Within r²SCAN, K2BaW2O8 [R-3m] is found to have a density of 5.24 g/cm³, an energy above competing phases of 1 meV/atom and a cohesive energy of 5.87 eV/atom.